Simulation summary

At the derived from HSE06, and from the study of doping limits (r²SCAN, against HSE06's band edges) level, Be2N2Sr [I4/mcm, no. 140] shows a span between the two doping limits of 3.58 eV.

At the derived from HSE06, and from the study of doping limits (r²SCAN+rVV10, against HSE06's band edges) level, In2SiSe [I-42d] shows a span between the two doping limits of 0.86 eV.

According to derived from HSE06, and from the study of doping limits (r²SCAN, against HSE06's band edges), β-B3Si has a span between the two doping limits of 2.64 eV.

At the derived from HSE06, and from the study of doping limits (r²SCAN, against HSE06's band edges) level, α-CdCrO4 shows a span between the two doping limits of 1.91 eV.

At the derived from HSE06, and from the study of doping limits (r²SCAN+rVV10, against HSE06's band edges) level, As2BaSe4 [P21/c, no. 14] shows a span between the two doping limits of 1.01 eV.

According to derived from HSE06, and from the study of doping limits (r²SCAN+rVV10, against HSE06's band edges), AgInTe3Zn [Cm, no. 8] has a span between the two doping limits of 0.71 eV.

According to derived from HSE06, and from the study of doping limits (r²SCAN, against HSE06's band edges), CaGeSr [Pnma, no. 62] has a span between the two doping limits of 1.93 eV.

At the derived from HSE06, and from the study of doping limits (r²SCAN, against HSE06's band edges) level, Ruddlesden–Popper O7Sr3Ti2 [I4/mmm, no. 139] shows a span between the two doping limits of 3.48 eV.